With SevenNet-0 (machine-learned potential), we obtain for AcCN2F (No. 11) a frequency of the lowest Γ-point optical mode (negative values denote imaginary frequencies) of 66.50 1/cm.
With SevenNet-0 (machine-learned potential), we obtain for Zr3Te (No. 123) a frequency of the lowest Γ-point optical mode (negative values denote imaginary frequencies) of 104.6 1/cm.
With EAM (force field), we obtain for PtAuAg2 (No. 12) a frequency of the lowest Γ-point optical mode (negative values denote imaginary frequencies) of 64.92 1/cm.
Calculations on CoAuSn4 (No. 123) with PET-OMat-S (machine-learned potential) yield a frequency of the lowest Γ-point optical mode (negative values denote imaginary frequencies) of 41.51 1/cm.
With PET-OMat-S (machine-learned potential), we obtain for Ti2TaMn3 (P4/mmm) a frequency of the lowest Γ-point optical mode (negative values denote imaginary frequencies) of 85.01 1/cm.
With MEAM (force field), we obtain for Mn2Fe3 (No. 12) a frequency of the lowest Γ-point optical mode (negative values denote imaginary frequencies) of 114.3 1/cm.
Calculations on ScTe4 (No. 124) with PBEsol yield a frequency of the lowest Γ-point optical mode (negative values denote imaginary frequencies) of 53.84 1/cm.
Calculations on La2Au4Ag3 (No. 69) with MACE-MPA-0 (machine-learned potential) yield a frequency of the lowest Γ-point optical mode (negative values denote imaginary frequencies) of 30.75 1/cm.
Calculations on NbRh8 (I4/mmm) with PBEsol yield a frequency of the lowest Γ-point optical mode (negative values denote imaginary frequencies) of 140.6 1/cm.
With PET-OMat-S (machine-learned potential), we obtain for Mg2In7 (No. 162) a frequency of the lowest Γ-point optical mode (negative values denote imaginary frequencies) of 39.72 1/cm.
With SevenNet-l3i5+D3(BJ) (machine-learned potential), we obtain for BaSrPt (F-43m) a frequency of the lowest Γ-point optical mode (negative values denote imaginary frequencies) of 73.65 1/cm.
With r2SCAN, we obtain for CsAgSnCl6 (No. 149) a frequency of the lowest Γ-point optical mode (negative values denote imaginary frequencies) of 20.05 1/cm.
Calculations on Bi3SbS2Te4 (No. 6) with rVV10 yield a frequency of the lowest Γ-point optical mode (negative values denote imaginary frequencies) of 16.90 1/cm.
Calculations on BaZnBiSb (No. 139) with PET-OMAD-S (machine-learned potential) yield a frequency of the lowest Γ-point optical mode (negative values denote imaginary frequencies) of 21.20 1/cm.
Calculations on PtNi2CuAl4 (No. 99) with MACE-MPA-0 (machine-learned potential) yield a frequency of the lowest Γ-point optical mode (negative values denote imaginary frequencies) of 65.23 1/cm.
With EAM (force field), we obtain for PtNi2Cu3 (No. 8) a frequency of the lowest Γ-point optical mode (negative values denote imaginary frequencies) of 91.20 1/cm.
Calculations on Zr3CuAl3Si2 (No. 189) with PBEsol yield a frequency of the lowest Γ-point optical mode (negative values denote imaginary frequencies) of 130.0 1/cm.
Calculations on Ta5Mo4Ni (P4/mmm) with PBEsol yield a frequency of the lowest Γ-point optical mode (negative values denote imaginary frequencies) of 44.85 1/cm.
Calculations on Pd7Cu4In (No. 2) with SevenNet-0 (machine-learned potential) yield a frequency of the lowest Γ-point optical mode (negative values denote imaginary frequencies) of 37.78 1/cm.
With PBEsol, we obtain for YAuAgIn (No. 216) a frequency of the lowest Γ-point optical mode (negative values denote imaginary frequencies) of 79.36 1/cm.
With PBEsol, we obtain for CaPt2Ga2 (P4/nmm) a frequency of the lowest Γ-point optical mode (negative values denote imaginary frequencies) of 48.03 1/cm.
With PET-OMAD-S (machine-learned potential), we obtain for MgSc2Pt2 (P4/mbm) a frequency of the lowest Γ-point optical mode (negative values denote imaginary frequencies) of 53.61 1/cm.
With PET-OMat-S (machine-learned potential), we obtain for MgScZr (No. 107) a frequency of the lowest Γ-point optical mode (negative values denote imaginary frequencies) of 170.0 1/cm.
Calculations on Pd4As (No. 114) with PET-OMat-S (machine-learned potential) yield a frequency of the lowest Γ-point optical mode (negative values denote imaginary frequencies) of 56.99 1/cm.